First-principles data

C18H12AuS12 (P-1) by r2SCAN+rVV10 -> Bader volume averaged over Au sites 21.7 Å^3, Bader volume averaged over C sites 9.4 Å^3, Bader volume averaged over H sites 6.1 Å^3, Bader volume averaged over S sites 23.3 Å^3
InLa6Ge2S14 (P3, trigonal) by r²SCAN -> Bader volume averaged over La sites 20.9 Å^3, Bader volume averaged over In sites 15.0 Å^3, Bader volume averaged over Ge sites 13.2 Å^3, Bader volume averaged over S sites 27.7 Å^3